Calculated properties

clean (100)-oriented MgO surface, surface O atom (bonded to 4 Mg, and to Sn of the adsorbate; 0.4 Å above the adsorbate-free surface's top heavy atom) beside intact adsorbed Sn(NMe2)4, at a coverage of 0.71/nm² by r²SCAN on r²SCAN+rVV10 geometries → initial-state Bader charge of O (no core hole) -1.56 e, Bader charge of O with the core hole (hole charge included) -0.93 e
reaction Si2H6* → SiH3SiH2* + H* on Si-terminated NiSi2(111) precovered with 1.7 PF3 per nm², slab area 1.15 × 10⁻¹⁴ cm² per cell by harmonic transition-state theory on r²SCAN+rVV10//rev-vdW-DF2 (remark: the same calculation in rev-vdW-DF2 missed its lab check on clean surfaces' barriers; an adsorbed state may be short-lived) → lg(k_rev/s⁻¹) at 300 °C, site-normalised, unit coverages -0.9
polar orthorhombic HfO2 (space group Pca2_1) with 6.25% of the cations replaced by Sr and 12.5% by Nb, zero stress, one Hf26Nb4Sr2O64 SQS supercell, coherent switching, oxygen moving across the cation planes, Pbcm pathway by LDA (remark: the same calculation in r2SCAN+rVV10 missed its lab check; real films switch at far lower fields) → intrinsic coercive field for forward switching, from the steepest slope of the energy path 15.3 MV/cm, intrinsic switching field from the maximum slope of the energy path, backward 17.7 MV/cm
gaseous Co(cod), name: (1,5-cyclooctadiene)cobalt by ωB97M-V//ωB97X-D3(BJ) (remark: not checked against measurements; spin-contaminated) → adiabatic IE 5.12 eV